Computed values

Q: What does DFT (r2SCAN) give for silver thioaluminate [P3m1]?
A: The upper-bound estimate of the polarization reversal barrier E<sub>b</sub> is 52.9 meV per atom.